DFT (r2SCAN) gives intergranular Ni in bcc Mo (Σ19 (116)[1-10] symmetric tilt boundary) (substitutional at Mo site, 1.63 solute atoms/nm²) a shortest Ni–Mo interatomic distance of 2.47 Å, a Bader charge of the Ni solute of -0.77 e and a GB expansion along the plane normal, referenced to the clean GB of -0.18 Å.